Simulation summary

Within r2SCAN+rVV10, the reaction AlMe3 → AlMe2* + Me* (dissociative adsorption) on bare Rh(111) (0.99 nm² cell) (remark: r2SCAN+rVV10's magnetism here may be an artefact) is found to have a net Bader charge of the reacting Rh atom at the saddle point of -0.24 e, a net Bader charge of the reacting Al atom at the saddle point of 2.26 e and a net Bader charge of the reacting C atom at the saddle point of -0.29 e.
the addition MoO₂Cl₂(g) + HI(g) → MoO(OH)Cl₂I(g) was studied in r2SCAN-D4//ωB97X-D3(BJ) (remark: not checked against measurements), where its ΔH‡ (298 K, singlet path, vs. separated reactants) equals 46.4 kJ/mol.
a single Ag atom on free-standing graphene with a divacancy co-doped by N and O alternating over its 4 rim sites (TS for passing through the sheet) was studied in r2SCAN+rVV10, where its E_def(sheet) equals 1.42 eV.
Ca/Ti co-substituted wurtzite Al₀.₇₅Sc₀.₂₅N with cation-site fractions of 8.33% Ca and 8.33% Ti (zero stress, one Al₂₈Sc₁₂Ti₄Ca₄N₄₈ special quasirandom structure (SQS), single-domain) was studied in r2SCAN+rVV10 (remark: this method missed its lab check), where its piezoelectric coefficient d33 equals 21.6 pm/V, its piezoelectric coefficient d31 equals -7.9 pm/V, its piezoelectric coefficient d15 equals -2.8 pm/V and its d33,f piezo coefficient of a clamped thin film (c-axis direction) equals 11.66 pm/V.
the bond-breaking step that turns adsorbed CH₃C(O)CC(CH₃)O into adsorbed CH₃CCC(CH₃)O plus oxygen adatom on Al/Rh-terminated RhAl(110) was studied in rev-vdW-DF2, where its C–O distance in the transition state, breaking bond equals 1.73 Å, its abs(ν_imag) at the TS, rigid slab equals 301 1/cm, its transition-state net Bader charge of the adsorbate equals -2.26 e and its ΔZPE‡ (forward) equals -0.06 eV.
Within HISS, the Pd_{Zn} defect in B4 ZnO (N↑ − N↓ equivalent to 2 μB at q = +2 and 3 μB at q = +1) (remark: a lower electronic state was found; one vibration describes it poorly; such values missed their lab check) is found to have a 1D effective phonon energy ħΩ, charge +2, +2/+1 CCD of 44 meV, a Huang–Rhys S of the final charge state +1 after a vertical transition at the geometry of charge state +2 of 43, a 1D effective phonon energy ħΩ, charge +1, +2/+1 CCD of 39 meV and a 0 K emission peak width (FWHM) for capture of a CBM electron by the +2 charge state of 0.45 eV.
Within r2SCAN on r2SCAN+rVV10 geometries, an S atom (bonded to H and C, and to Mo of the surface; donating an H bond to O) of intact adsorbed MeSH on 0.5 ML O(3-fold hollow)/Mo(110)-(2×1) (surface concentration Γ = 0.89 nm⁻²) (remark: at best metastable, as a reacted form is lower) is found to have a ground-state Bader charge of S of -0.04 e, a Bader charge on core-ionised S, counting the hole's positive charge of -0.15 e and a Bader electrons gained by the adsorbate upon core-hole creation (overestimates the charge transfer) of 0.55.
Within HISS, N on O's site in amorphous InGaZnO4 of low density (5.24 g/cm³) (at an O site originally bonded to Ga at 1.82 Å, Zn at 1.90 Å, In at 2.11 Å) (remark: a learned potential made the glass; not checked against measurements, and a related check on crystals missed; a single hole may be bound too weakly; one site in one model) is found to have a (+/0) level's depth below the conduction band minimum of 2.10 eV and a (+/0) level relative to the valence band maximum of 1.45 eV.
The band of the antisymmetric N-C stretch of CH3 bonded to N (mixed with the rock of CH3 bonded to N; the higher in wavenumber of 2 such; one mode per cell) at the reacting site before the step O-Hf(C5H5)(NMe2)2* → O-HfH(C5H5)(NMe2)* + MeN=CH2 (earlier: HfCp(NMe2)3 binds at O-H and loses NMe2 as HNMe2) on SiO₂(101) (α-cristobalite, 4.9 single silanols/nm²) (cell area 1.6 nm²) was studied in rev-vdW-DF2, where its average length of the stretching bonds equals 1.454 Å.
B2 ScAl (space group Pm-3m) was studied in r²SCAN (remark: not checked against measurements), where its Sharvin conductance per unit area through the (001) plane equals 0.377 ×10¹⁵ S/m², its Sharvin conductance per unit area through the (110) plane equals 0.385 ×10¹⁵ S/m², its Sharvin conductance per unit area through the (111) plane equals 0.378 ×10¹⁵ S/m² and its ⟨G/A⟩ in the ballistic limit, averaged over all plane normals equals 0.381 ×10¹⁵ S/m².
F-atom loss on electron ionization of gaseous RuOF₃ (products: RuOF₂⁺ + F + 2 e⁻) was studied in PBE0-D3(BJ)//ωB97X-D3(BJ) (remark: not checked against measurements; a ground state's spin is unsure), where its thermodynamic threshold energy at 0 K equals 13.57 eV.
the Ge-H cleavage reaction between F⁻(aq) and the Ge(SiH₃)(OH)₂-H cluster model of SiGe (3 additional explicit H₂O, etchant at 1 mol L⁻¹, associative reaction path) was studied in DLPNO-CCSD(T)/CBS//B3LYP-D4 plus ωB97M-V/SMD solvation (remark: this method missed its lab check), where its complexation free energy at 25 °C (reactant complex minus separated reactants) equals 28.7 kJ/mol, its Gibbs free energy of the first transition state (Ge-F bond formation) relative to the separated reactants at 25 °C equals 51.9 kJ/mol, its relative Gibbs energy of intermediate 1 (adduct, 25 °C, separated reactants = 0) equals 48.8 kJ/mol, its ΔG of the second intermediate vs. separated reactants (bond broken, new group bound to the center, 25 °C) equals 144.2 kJ/mol and its ΔG_PC relative to isolated reactants (T = 25 °C) equals 18.2 kJ/mol.
An O atom (bonded to 1 Ga and 2 Zn; 2.52 Å from the defect) at an O vacancy holding one H (charge +1; as H on metal; the missing O was bonded to 2 Ga and 1 Zn; nearest metals Zn at 1.9 Å, Ga at 2.1 Å, Ga at 2.2 Å, Ga at 3.2 Å and Zn at 3.2 Å) in Ga-Zn-O in the amorphous phase (Ga:Zn at. ratio 1:1) was studied in HSE06 on r2SCAN geometries (remark: such values missed their lab check; a learned potential made the glass), where its nuclear quadrupole coupling constant C_Q of ¹⁷O equals 4.93 MHz.
Within HSE06 on r2SCAN geometries, an In atom (bonded to 6 O at 2.07 to 2.39 Å) in In-Ga-O in the amorphous phase (In:Ga at. ratio 1:2) (no defects, quench #1) (remark: such values missed their lab check, which had only other elements; a learned potential made the glass) is found to have an indium-115 quadrupolar coupling C_Q of 251 MHz.
Within HSE, F on S's site in 1T-HfS2 (space group P-3m1) (with the pure elements as reservoirs) (remark: not checked against measurements) is found to have a defect formation energy at mid-gap of -2.60 eV, a q minimizing the formation energy E_f(q) at E_F = E_g/2 above the VBM of 1 e, a formation energy in the +1 charge state with the Fermi level at the valence band maximum of -3.51 eV and a formation energy in the 0 charge state with the Fermi level at the valence band maximum of -1.75 eV.
Sc_In at the (110) APB in indium phosphide InP (space group F4̄3m, #216) (after a lateral shift from the ideal structure, charge state 0) was studied in r²SCAN, where its scandium Bader net charge at the nearest site to the fault plane equals 1.64 e, its nearest-neighbour distance of Sc at the site closest to the fault plane equals 2.517 Å, its QTAIM charge of Sc at a site remote from the fault equals 1.74 e, its d_NN(Sc) far from the fault equals 2.556 Å and its relaxation volume at a bulk-like site far from the fault plane equals 0.9 Å³.